Q: What does LDA give for Zr2CO [R-3m] (-0.5% uniaxial strain along [0001])?
A: The density of states N(E) averaged over approximately EF ± 0.2 eV is 0.297 states/eV per atom and the avg. Fermi velocity vF is 6.696 10⁵ m/s.

Q: What does PBEsol give for ZrVCu [Imma, no. 74] (fixed ZrVIr cell)?
A: The density of states N(E) averaged over approximately EF ± 0.2 eV is 1.574 states/eV per atom, the spin polarisation in the vicinity of the Fermi level is -3.87 %, the largest local magnetic moment (spin contribution) is 0.318 Bohr magnetons, the unscreened plasma energy averaged over polarisation directions is 3.283 eV and the direction-averaged ρλ is 10.18 10⁻¹⁶ Ω m².

Q: What does PET-OMAD-S+D3(BJ) (machine-learned potential) give for MgZn₂O₃ [P3m1, no. 156] (pressure: 20 GPa)?
A: The average volume per atom is 10 A^3/atom.

Task: estimate the HSE06 result for karrooite (MgTi₂O₅).
Answer: theoretical smallest direct gap 4.530 eV
Experiment gives it a band gap of 3.6 eV (298 K).

Task: estimate the PBEsol result for BaZnGa [P6₃/mmc, no. 194] (fixed SrZnGa cell).
Answer: frequency of the lowest Γ-point optical mode (negative values denote imaginary frequencies) 72.99 cm^-1

Task: estimate the MACE-MPA-0 (machine-learned potential) result for Ga₃BN₃As [P3m1, no. 156].
Answer: heat of formation -0.1 eV/atom

Q: What does HSE06 give for HfZrZnGa [I4̄m2, no. 119] (remark: without LO-TO splitting)?
A: The highest-frequency Γ mode without LO–TO splitting is 203 cm^-1.

Q: What does HSE06 give for ScIn₂AlN₄ [Pmm2, no. 25]?
A: The theoretical smallest direct gap is 2.486 eV.

Q: What does PET-OMat-S (machine-learned potential) give for Mo2IrNiCu2Al2 [P-4m2] (remark: doubtful: it relaxed to a cell whose proportions differ from the given one's by over 8%)?
A: The isotropic shear modulus μ (Hill approximation) is 51.93 GPa, the isotropic Young's modulus in the Voigt–Reuss–Hill (VRH) scheme is 142.5 GPa, the elastic constant C11 is 244.1 GPa, the elastic constant C12 is 131.0 GPa, the elastic constant C13 is 173.1 GPa and the elastic constant C33 is 231.5 GPa.

Q: What does PBEsol give for MgZn₄S₃Te₂ [R3m, no. 160] (remark: doubtful: the gap is so narrow that the bands may be inverted)?
A: The directionally averaged hole effective mass (harmonic mean) is 0.329 m_e.

Task: estimate the PBEsol result for Ti₂TaSn [P4/mmm, no. 123].
Answer: average volume per atom 18 A^3/atom

Task: estimate the PET-OMat-S (machine-learned potential) result for Al₂B₂P₃As [P3m1, no. 156].
Answer: average volume per atom 17 A^3/atom

Q: What does r²SCAN+D4 give for ordered Cd₀.₈Hg₀.₂Se [R3m, no. 160] (remark: doubtful: it includes the strain energy of another functional's geometry)?
A: The heat of formation is -0.6 eV/atom.

Task: estimate the PET-OMat-S (machine-learned potential) result for Mg₂ZnO₃ [P4/nmm, no. 129] (uniaxial [100] strain of -1.5%).
Answer: strain-induced change in total energy 1.820 meV/atom and uniaxial stress (tension positive) -3.976 GPa

Task: estimate the PBEsol result for Cu₂GeS₂Te [Imm2, no. 44].
Answer: heat of formation -0.3 eV/atom

Q: What does PET-OMAD-S+D3(BJ) (machine-learned potential) give for As₄S₃O [P1, no. 1]?
A: The frequency of the lowest Γ-point optical mode (negative values denote imaginary frequencies) is 43.28 cm^-1.